First-principles data

formula, space group, case, method, substitution energy [eV]
SbTa2Ti, "P42/mmc, #131", "Mo_Ti defect, 1 out of 8", DFT (r2SCAN), 0.06
L12 TiAl3, Pm-3m, "Bi substituting for Ti, 1 in 8", DFT (r2SCAN), 4.73
AlBi2Ga, "R3m, #160", "Te_Bi defect (next to 3 Al and 1 Ga), 1 out of 14", PET-OMat-S (machine-learned potential), -0.67
BeI3Rb, "C2/m, #12", "Se_I defect (3-fold site), 1 out of 18", DFT (PBEsol), 1.46